Simulation summary

| compound | case | functional | core-level Ir 4f7/2 binding energy (from the Fermi level, calibrated to one measured line) [eV] | core-level Ir 4f7/2 binding-energy shift (relative to the substrate's own line) [eV] | initial-state part of the Ir 4f7/2 shift (relative to the substrate's own line) [eV] | final-state (screening) part of the Ir 4f7/2 shift (relative to the substrate's own line) [eV] |
|---|---|---|---|---|---|---|
| bare Ir(111) slab | surface Ir atom (bonded to 9 Ir, and to C of the adsorbate; 0.2 Å above the adsorbate-free surface's top heavy atom) beside intact adsorbed CO, coverage = 0.98/nm2 | r²SCAN ΔSCF on r²SCAN+rVV10 geometries | 61.08 | 0.27 | -0.07 | 0.34 |